Calculations on Cu1 Ga4 in No. 229 with DFT-LDA yield a density of states within about 0.4 eV of the Fermi energy of 0.394 states/eV per atom. With DFT (PBE), we obtain for Al9 Ru2 in No. 14 a density of states within about 0.4 eV of the Fermi energy of 0.377 states/eV per atom, a shear modulus (VRH average) of 47.86 GPa and a Young's modulus E in the Hill approximation of 123.6 GPa. Calculations on C4 Mo1 Si2 W1 in No. 156 (P3m1 ordering, 30% unlike pairs) with WC yield a density of states within about 0.4 eV of the Fermi energy of 0.391 states/eV per atom. Calculations on Si4 Ta5 Ti1 Zr2 in No. 35 (uniaxial strain ε = -2% along [010]) with DFT (PBEsol) yield a density of states within about 0.4 eV of the Fermi energy of 0.583 states/eV per atom, an E_strain of 6.208 meV atom⁻¹ and an applied uniaxial stress (σ > 0 for tension) of -6.252 GPa. With PBE+D3(BJ), we obtain for In4B4As3Sb5 in Pmm2 a density of states within about 0.4 eV of the Fermi energy of 0.194 states/eV per atom. Calculations on N2 Nb1 Ti1 in No. 174 (lattice parameters set to NbRuN2 values) with DFT (PBE) yield a density of states within about 0.4 eV of the Fermi energy of 0.412 states/eV per atom. With DFT (r2SCAN), we obtain for Mn2AuZn in P4/mmm a density of states within about 0.4 eV of the Fermi energy of 0.438 states/eV per atom and a largest on-site spin moment of 3.922 μB. With DFT (PBEsol), we obtain for Ir3Se8 in R-3 (remark: doubtful) a density of states within about 0.4 eV of the Fermi energy of 0.288 states/eV per atom. With WC, we obtain for Nb1 Sn2 in No. 70 (uniaxial strain ε = -0.5% along [010]) a density of states within about 0.4 eV of the Fermi energy of 0.513 states/eV per atom. With SCAN, we obtain for Hf4 N6 Nb1 Zr1 in No. 156 (-3% biaxial strain parallel to (0001)) a density of states within about 0.4 eV of the Fermi energy of 0.291 states/eV per atom. Calculations on C7 Nb3 Ta4 in No. 166 (-1% biaxial strain parallel to (0001)) with DFT (PBE) yield a density of states within about 0.4 eV of the Fermi energy of 0.334 states/eV per atom, an E_strain of 4.374 meV atom⁻¹ and an average in-plane stress (tensile positive) of -6.345 GPa. With PBE+D3(BJ), we obtain for Mo1 Nb1 Se8 W2 in No. 156 (4 GPa) a density of states within about 0.4 eV of the Fermi energy of 0.215 states/eV per atom. With DFT (PBE), we obtain for Al2 Ge1 Pt9 in No. 164 (lattice parameters set to Ni9Al2Ge values) a density of states within about 0.4 eV of the Fermi energy of 0.289 states/eV per atom. Calculations on Al3 Ni3 Y1 Zr2 in No. 38 with DFT (PBE) yield a density of states within about 0.4 eV of the Fermi energy of 0.596 states/eV per atom. With DFT (PBE), we obtain for α-Bi (remark: doubtful) a density of states within about 0.4 eV of the Fermi energy of 0.164 states/eV per atom, a Drude plasma frequency for light polarized along c of 1.842 eV, a direction-averaged resistivity scaling figure of merit (ρ_0λ) of 86.17 10⁻¹⁶ Ω m², a ρ_0λ within the basal plane of 77.09 10⁻¹⁶ Ω m² and a c-axis resistivity–mean free path product of 112.7 10⁻¹⁶ Ω m². With vdW-DF-C09, we obtain for Mo1 Re1 S3 Se1 in No. 156 a density of states within about 0.4 eV of the Fermi energy of 0.442 states/eV per atom, a near-E_F spin polarization of 3.02 % and a largest on-site spin moment of 0.131 μB. Calculations on Fe2 Mn1 Ni6 Pt3 in No. 25 with DFT (PBE) yield a density of states within about 0.4 eV of the Fermi energy of 0.845 states/eV per atom, a near-E_F spin polarization of -33.18 % and a largest on-site spin moment of 3.448 μB. Calculations on Al4 In2 N3 Sb3 in No. 156 with LAK yield a density of states within about 0.4 eV of the Fermi energy of 0.248 states/eV per atom. With DFT (PBEsol), we obtain for Al1 Ga1 Ti1 in No. 109 a density of states within about 0.4 eV of the Fermi energy of 0.424 states/eV per atom. With optB86b-vdW, we obtain for N2 Nb1 Zr1 in No. 164 a density of states within about 0.4 eV of the Fermi energy of 0.406 states/eV per atom. Calculations on VMoN2 in P-3m1 (P-3m1 order with 12% unlike pairs) with DFT (r2SCAN) yield a density of states within about 0.4 eV of the Fermi energy of 0.363 states/eV per atom. Calculations on Cu4SnSiO8 in P2/m (+3% biaxial strain in the (001) plane) with DFT (r2SCAN) (remark: doubtful: the average over energy may be far from the value at the Fermi level itself, and can even change the other way) yield a density of states within about 0.4 eV of the Fermi energy of 0.514 states/eV per atom. Calculations on B4 La1 Ru6 Th1 in No. 191 (-1% biaxial strain parallel to (10-10)) with DFT-LDA yield a density of states within about 0.4 eV of the Fermi energy of 0.714 states/eV per atom. Calculations on Cu1 In5 O8 in No. 216 (+1.5% strain along [001], no Poisson relaxation) with DFT (r2SCAN) yield a density of states within about 0.4 eV of the Fermi energy of 0.208 states/eV per atom, an E_strain of 1.503 meV atom⁻¹ and an applied uniaxial stress (σ > 0 for tension) of 2.819 GPa.